crystal & symmetry & method & energy cost of replacing a hole with a proton [eV] \\
\hline
orthorhombic calcium titanium oxide & Pnma & derived from the study of a defect (r2SCAN, against HSE06's band edges), and from the study of self-trapping (r2SCAN, with the carrier's self-interaction removed) & -1.28 \\